Calculated properties

compound; symmetry; method; volume [Å³/atom]
Na2AuAs; Cmcm, no. 63; rev-vdW-DF2; 22
AgHgSF; Pmma; r2SCAN; 20